Calculated properties

Q: What does PBEsol+DMFT give for Nb3VAu4Al4 (C2/m)?
A: The maximum PM-phase persistent d-shell moment is 2.540 μ_B and the maximum instantaneous local moment of a d shell is 2.943 μ_B.

Q: What does PBEsol+DMFT give for Sc4HfZrCo6 (#139)?
A: The maximum PM-phase persistent d-shell moment is 0.364 μ_B, the maximum instantaneous local moment of a d shell is 1.457 μ_B and the quasiparticle mass renormalization is 1.649.